r2SCAN+rVV10 gives C18H15Cl2NO3 [No. 2] a shortest C–H distance of 1.08 angstrom, a shortest C–N distance of 1.15 angstrom, a shortest C–O distance of 1.21 angstrom, a dNN(C–C) of 1.34 angstrom and a shortest C–Cl distance of 1.74 angstrom.

r2SCAN+rVV10 predicts that Na5BaCl7 [No. 63] has a shortest Na–Cl distance of 2.68 angstrom and a shortest Ba–Cl distance of 3.03 angstrom.